First-principles data

formula  space group  case  theory  remark  result
tetragonal CoCuBaAs2  No. 119  ε_biax = -3% in the (001) plane, all other strains zero  MACE-MPA-0 (machine-learned potential)  -  energy relative to the unstrained cell 15.85 meV/atom; mean in-plane stress, positive in tension -4.429 GPa
Heusler FeNi2Si  Fm-3m  -  LAK  -  net magnetic moment 0.90 μB per atom
CsCl-type GaCo  -  -  vdW-DF-C09  -  density of states within about 0.2 eV of the Fermi level 0.651 states/eV per atom; mean Fermi velocity 2.638 10⁵ m/s
monoclinic TiSiO4  No. 3  -  DFT-PBEsol  -  formation energy -2.93 eV per atom
trigonal Ge3Sn  No. 156  -  DFT-PBE  -  volume 26.9 Å³ per atom
monoclinic NiPt2CoSi4  No. 6  -  PET-OMat-S (machine-learned potential)  without LO-TO splitting  highest zone-center phonon frequency 404 cm⁻¹
hexagonal MoWSe4  No. 187  lattice fixed to that of WMoS4  rev-vdW-DF2  -  mean distance to the nearest neighbour 2.501 Å; mean distance from the Se site to its 3 nearest neighbours 2.501 Å
monoclinic Cr2Ba3Si4O14  No. 5  -  PBE+U  -  lattice constant a 14.77 Å; lattice constant b 7.982 Å; lattice constant c 5.340 Å; β of the conventional cell 91.50 °
orthorhombic VSe  No. 63  -  RPBE  -  net magnetic moment 0.00 μB per atom
trigonal AlGa2In3N6  No. 156  uniaxial strain ∥ [11-20]: -3%  GFN1-xTB (tight binding)  -  volume 14.8 Å³ per atom
hexagonal Ti2Ta4C3N3  No. 189  -  DFT-PBEsol  -  volume 10.7 Å³ per atom
MoWO6  -  sheet, uniaxially strained by +1% along a shortest lattice vector  hybrid DFT (HSE06)  doubtful  ionization potential 9.20 eV